Simulation summary

AlCl3 adsorbed on amorphous SiO2 with a methylated surface, used as a model of SiOCH, having 2.8 Si-CH3 and 1.4 OH per square nanometer (A = 1.45 nm² per cell) was studied in r2SCAN+rVV10 (remark: one patch of a glass that a learned potential made; the slab may have a lower form), where its shortest distance from the molecule's Al to the surface's O equals 1.89 Å and its net Bader charge of the adsorbed molecule equals 0.01 e.